Computed values

Formula	System	Theory	Remark	E<sub>ad</sub> (negative values indicate attraction to the surface) [eV]
benzaldehyde adsorbed on amorphous SiO2 with 4.1 Si-CH3 per nm²	undissociated, 0.69 molecules/nm²	rev-vdW-DF2//r2SCAN+rVV10	not checked against measurements; one small patch, and a learned potential made the glass; at best metastable, as a reacted form is lower in r2SCAN+rVV10	-0.64